DFT results

Crystal  System  Method  Remark  Infrared intensity per cell for polarization perpendicular to the surface [km/mol]
silicon (100)-(2×1) surface with one OH group and one hydrogen atom per dimer and the groups lined up on one side of the row  band of the rock of CH2 bonded to C and N (mixed with the rock of CH3 bonded to C; rock of CH3 bonded to N; the higher in wavenumber of 2 such; one mode per cell) at the reacting site after the step O-H* + Hf(NEtMe)4 → O-Hf(NEtMe)3* + HNEtMe, 1.2 nm² cell  DFT-PBEsol  not checked against measurements; the product may have lower forms  6.1
amorphous SiO2 with 4.1 OH per nm²  band of the O-H stretch of hydrogen-bonded OH bonded to Si (the lower in wavenumber of 2 such; one mode per cell) at the reacting site after the step O-H* + O-Hf(C5H5)(NMe2)2* → (O)2Hf(C5H5)(NMe2)* + HNMe2 (earlier: HfCp(NMe2)3 binds at O-H and loses NMe2 as HNMe2), 1.5 nm² cell  DFT-PBEsol  not checked against measurements; one small patch, and a learned potential made the glass; the product may have lower forms  210